crystal	case	method	remark	number of contacts from film Zr to electrode Pt, normalized by interface area [per nm²]	length of the shortest contact between zirconium in the film and platinum in the electrode [Å]	average Zr(film)–Pt(electrode) bond length [Å]
slab of Pca2_1 Hf0.5Zr0.5O2(111) in contact on both sides with the (111) surface of short-circuited platinum electrodes	6 cation planes thick, ordered alloy, fcc Pt strained to fit the film, abrupt single-domain model, polarization counted from cubic fluorite, with Y in place of all the outermost cations and 1/2 O removed for each outermost cation at its top interface, polarized away from the top interface, at the interface that the polarization points toward	r2SCAN+rVV10	not checked against measurements	13.3	2.90	3.29